Calculated properties

* Ca₃GaO (space group #221): r2SCAN energy of formation -1.5 eV per atom
* In₄LuS₈Sc (space group #12): r²SCAN+SOC energy of formation -1.2 eV per atom
* HfO₄Ta₂ (space group #141): HSE06 energy of formation -2.1 eV per atom
* Ba3ZnO4 (space group Cmmm): r2SCAN energy of formation -2.2 eV per atom